## α-alumina, pair made of a fluorine atom occupying an oxygen lattice site and a carbon atom occupying an oxygen lattice site (F_O–C_O), charge +1, spin 1, about C1 symmetry, nucleus: O with 4 Al at 1.86 to 2.09 Å, 2.56 Å from the atom with the most spin
DD-PBE0 on HSE06 geometries results
remark: the ground state is unsure
isotropic ¹⁷O hyperfine coupling a: -19.5 MHz
axial ¹⁷O hyperfine coupling b (A∥ = a + 2b): -5.71 MHz
quadrupole coupling eQVzz/h of ¹⁷O: 2.62 MHz
net spin on the atom (in its Voronoi cell): 0.068 electrons

## monoclinic hafnium oxide (space group P2_1/c), pair made of a tin atom occupying a hafnium lattice site and a carbon atom occupying an oxygen lattice site (Sn_Hf–C_O), charge +1, spin 1/2, on the O site with 3 Hf at a mean 2.08 Å, about C1 symmetry, nucleus: O with 1 C at 1.41 Å and 2 Hf at 2.13 to 2.22 Å, 1.41 Å from the atom with the most spin
hybrid DFT (HSE06) results
remark: this charge is never the stable one
isotropic ¹⁷O hyperfine coupling a: -6.80 MHz
axial ¹⁷O hyperfine coupling b (A∥ = a + 2b): -13.1 MHz
net spin on the atom (in its Voronoi cell): 0.081 electrons
net s spin on the atom (in its PAW sphere): 0.001 electrons
net p spin on the atom (in its PAW sphere): 0.049 electrons

## monoclinic ZrO2 (space group P21/c), Pd on Zr's site, charge +1, spin 1/2, about C1 symmetry, nucleus: O with 3 Zr at 2.03 to 2.18 Å, 2.99 Å from the atom with the most spin
PBEsol on HSE06 geometries results
remark: a lower, rearranged state exists
isotropic ¹⁷O hyperfine coupling a: -2.25 MHz
axial ¹⁷O hyperfine coupling b (A∥ = a + 2b): -6.83 MHz
quadrupole coupling eQVzz/h of ¹⁷O: -1.13 MHz
net spin on the atom (in its Voronoi cell): 0.043 electrons